Computed values

Hg2Cd4S3Se3 [Pmm2, #25], neutral missing cadmium atom (v_{Cd}) (site 4 of 4), 24-atom simulation cell, with respect to the elemental phases | DFT (LDA) (remark: doubtful: it includes the strain energy of another functional's geometry) | E_f 3.91 eV
iron gallium nitride (Fe7GaN2) [Fm-3m, #225], neutral missing nitrogen atom (v_{N}), 40-atom simulation cell, with respect to the elemental phases | PET-OMat-S (machine-learned potential) | E_f 1.08 eV
indium bismuth telluride (In3BiTe4) [I4/mmm, #139], neutral missing indium atom (v_{In}) (site 2 of 2), 32-atom simulation cell, with respect to the elemental phases | MACE-MPA-0 (machine-learned potential) | E_f 0.39 eV
intermetallic Ba2Au4Zn3Ga [P-4m2, #115], neutral missing zinc atom (v_{Zn}) (4-fold site), 30-atom simulation cell, with respect to the elemental phases | PET-OMat-S (machine-learned potential) | E_f 0.43 eV
ordered Sn0.0625Si0.9375 [Cm, #8], neutral missing silicon atom (v_{Si}) (site 11 of 15), supercell of 48 atoms, under tin-rich conditions | PET-OMat-S (machine-learned potential) | E_f 0.92 eV
zinc gallium tin antimonide (ZnGaSnSb3) [Imm2, #44], neutral antimony-on-tin antisite defect (Sb_{Sn}), 30-atom simulation cell, with respect to the elemental phases | SevenNet-l3i5 (machine-learned potential) | E_f 0.63 eV
La3Si2N3O4 [I-4m2], neutral H interstitial, 48-atom cell, from the pure elements | WC (remark: doubtful: it includes the strain energy of another functional's geometry) | E_f 1.20 eV
ordered CdS0.25Se0.75 [Amm2, #38], neutral missing cadmium atom (v_{Cd}) (next to 4 Se), 32-atom simulation cell, with respect to the elemental phases | MACE-MPA-0 (machine-learned potential) | E_f 2.15 eV
intermetallic SrZn2InGa [I4mm, #107], neutral missing zinc atom (v_{Zn}), 25-atom simulation cell, with respect to the elemental phases | PET-OMAD-S (machine-learned potential) | E_f 0.74 eV
intermetallic AgCuIn4 [Cccm, #66], neutral indium-on-silver antisite defect (In_{Ag}), 36-atom simulation cell, with respect to the elemental phases | DFT (r2SCAN) (remark: doubtful) | E_f 0.59 eV
Li6AsSb [P-6m2], neutral Li vacancy (next to 3 Sb), 24-atom cell, from the pure elements | DFT-PBEsol | E_f 1.46 eV
scandium rhodium silicide (ScRh2Si) [I4/mmm, #139], neutral rhodium-on-silicon antisite defect (Rh_{Si}), 32-atom simulation cell, with respect to the elemental phases | MACE-MPA-0 (machine-learned potential) (remark: doubtful: it relaxed to a cell whose proportions differ from the given one's by over 8%) | E_f 1.50 eV
ordered Zr3In0.75Ga0.25 [P4/mmm, #123], neutral zirconium-on-indium antisite defect (Zr_{In}) (site 1 of 2), 32-atom simulation cell, with respect to the elemental phases | r²SCAN+SOC (remark: doubtful: it includes the strain energy of another functional's geometry) | E_f 1.84 eV
intermetallic Ir2Co5Ni3 [Cm, #8], neutral missing iridium atom (v_{Ir}) (next to 4 Co, 3 Ir and 5 Ni), 30-atom simulation cell, with respect to the elemental phases | DFT (r2SCAN) | E_f 1.60 eV
intermetallic CaIrGa3 [I4mm, #107], neutral calcium-on-gallium antisite defect (Ca_{Ga}) (8-fold site), 25-atom simulation cell, with respect to the elemental phases | hybrid DFT (HSE06) (remark: doubtful: it includes the strain energy of another functional's geometry) | E_f 1.14 eV
lanthanum nickel aluminum germanide (LaNiAl4Ge2) [R-3m, #166], neutral missing lanthanum atom (v_{La}), 32-atom simulation cell, with respect to the elemental phases | DFT (r2SCAN) | E_f 4.24 eV